First-principles data

1. Cu5O2(AsO4)2 in P-1, window: 400 650: r²SCAN+U frequency of the most intense IR-active phonon from 400 to 650 cm⁻¹ 487 cm⁻¹, IR intensity of the strongest mode between 400 and 650 cm⁻¹ 1019 km/mol per formula unit, volume-normalized sum of IR mode intensities from 400 to 650 cm⁻¹ 16.83 km/mol per Å³, IR intensity ratio I_max(400–650 cm⁻¹)/I_total(full spectrum) 12 %, frequency of the highest optical mode at q = 0 neglecting LO–TO splitting 907 cm⁻¹